First-principles data

Crystal; Case; Method; Remark; net growth per cycle of molybdenum at a deposition temperature of 400 °C [atoms/nm²]
thermal ALD of molybdenum films on Mo(110) from Mo(C6H6)2, with H2 as the second reactant; doses: 10 Pa for 2 s then 100 Pa for 10 s, with 5 s purges; a mean-field microkinetic model on r²SCAN+rVV10//rev-vdW-DF2 (worse than guessing on published processes); "this model missed its lab check; the model has no sink for the precursor's carbon, so any that stays limits growth; self-limited growth, with solid MoC favoured; may be a numerical spike; growth that counts as self-limited may still rise with the dose"; 0.21